Computed values

| Formula | Space group | Case | Theory | Remark | Bulk modulus [GPa] |
|---|---|---|---|---|---|
| TaRh | P4/nmm, No. 129 | - | PBEsol | - | 236 |
| LaZrC2 | R-3m, No. 166 | - | SevenNet-l3i5 (machine-learned potential) | - | 159 |
| Zr2PdAg3Al2 | P3m1, No. 156 | - | MACE-MPA-0 (machine-learned potential) | - | 113 |
| Rb2Ag2HfSe4 | C222, No. 21 | - | r2SCAN | - | 23 |
| Hf2CrNi | P4/mmm | - | PBEsol | - | 154 |
| C4H5BrAtN3 | P-1, No. 2 | - | rVV10 | - | 14 |
| Zn3MnO4 | Pmmm, No. 47 | - | PBEsol | - | 181 |
| WSn2 | Fddd, No. 70 | - | SevenNet-0 (machine-learned potential) | - | 124 |
| Fe3Ir5 | P2/m, No. 10 | - | MACE-MPA-0 (machine-learned potential) | - | 248 |
| gallium orthoarsenate (GaAsO4) | P21/c, No. 14 | in the unit cell of ScAsO4 | SevenNet-l3i5 (machine-learned potential) | - | 120 |
| SmMnGe | P4/nmm, No. 129 | - | PET-OMat-S (machine-learned potential) | - | 74 |
| Pb3Zn3SeTe5 | P2/m, No. 10 | - | PET-OMAD-S (machine-learned potential) | - | 49 |
| Pt3FeNi4 | Pmm2, No. 25 | - | MACE-MPA-0 (machine-learned potential) | - | 215 |
| Mg2CdZn2S5 | I-4m2 | - | SevenNet-0 (machine-learned potential) | - | 60 |
| MgPbSnTe3 | P3m1, No. 156 | - | r2SCAN | - | 45 |
| RbCrSe2 | R-3m, No. 166 | - | PET-OMat-S (machine-learned potential) | - | 44 |
| Hf3NbN | Pm-3m, No. 221 | - | r2SCAN | - | 175 |
| InPd4BiSb2 | Cc, No. 9 | - | PET-OMat-S (machine-learned potential) | - | 92 |
| Ta3Mo4 | I4/mmm, No. 139 | - | EAM (force field) | - | 225 |
| In2Ga5N7 | R3m, No. 160 | - | MACE-MPA-0 (machine-learned potential) | - | 137 |
| Zr8Ru3Zn | P4/mmm, No. 123 | - | MACE-MPA-0 (machine-learned potential) | - | 142 |
| Sr2ZrO2Se2 | I4/mmm, No. 139 | - | LDA | - | 87 |
| Fe3Co2PtNi2 | Fmmm, No. 69 | - | r2SCAN | doubtful: it relaxed to a cell whose proportions differ from the given one's by over 8% | 200 |
| CdAlSbSe | R3m, No. 160 | - | PET-OMat-S (machine-learned potential) | - | 45 |
| Ca2PdCuP2 | P-6m2, No. 187 | - | PET-OMAD-S (machine-learned potential) | - | 81 |
| Fe6PtNi | Fm-3m, No. 225 | - | PBEsol | - | 154 |
| AgCo7 | P-6m2, No. 187 | - | SevenNet-l3i5 (machine-learned potential) | - | 182 |
| ScCu2Zn | Fm-3m, No. 225 | - | PET-MAD-S 1.6 (machine-learned potential) | - | 97 |
| BaLaPSe | R3m | - | MACE-MPA-0+D3(BJ) (machine-learned potential) | - | 56 |
| Ru2Co2Al7 | C2/m, No. 12 | - | MACE-MPA-0 (machine-learned potential) | doubtful: it relaxed to a cell whose proportions differ from the given one's by over 8% | 143 |
| Fe5Ga2Ge | I4/mmm | - | SevenNet-0 (machine-learned potential) | - | 163 |
| CaLaCo4Ge4 | P4/mmm | - | PET-OMat-S (machine-learned potential) | - | 98 |